AlB2N2P [Cm, #8], +1% (001) biaxial strain | r2SCAN+D3(BJ) | maximum first-shell bond length around phosphorus: 2.035 angstrom | ε_zz (z normal to the (001) plane): -0.415 %